First-principles data

Formula & System & Theory & Remark & Result \\
\hline
elementary step NH2(ads) + O(ads) → NH(ads) + OH(ads) on the Al-terminated (10-11) surface of Ni2Al3 & - & r2SCAN+rVV10//rev-vdW-DF2 & not checked against measurements & reaction energy with each species adsorbed separately 0.73 eV \\
HfO2/SiO2 on Si(110) & interstitial H (charge +1; 5.2 Å into the amorphous HfO2 from the SiO2/HfO2 interface nearest the channel's lower face; nearest its centre are H at 0.0 Å, O at 1.0 Å and O at 2.0 Å) in a stack & PBEsol on HSE06 geometries & atoms' shifts narrowly missed their lab check; one small model of the interface; includes a wider rearrangement of the stack & initial-state O 1s BE with the defect minus that without it, for one atom 3.1 Å from the defect center 0.17 eV; defect-induced initial-state Hf 4f binding-energy shift for one atom 3.3 Å from the defect center (lower-valued of 2 site types at that distance) 0.10 eV; defect-induced initial-state Hf 4f binding-energy shift for one atom 3.3 Å from the defect center (higher-valued of 2 site types at that distance) 0.72 eV; initial-state O 1s BE with the defect minus that without it, for one atom 3.3 Å from the defect center 0.11 eV; initial-state O 1s BE with the defect minus that without it, for one atom 3.4 Å from the defect center 0.04 eV; defect-induced initial-state O 1s binding-energy shift for one atom 3.5 Å from the defect center (lower-valued of 2 site types at that distance) -0.30 eV \\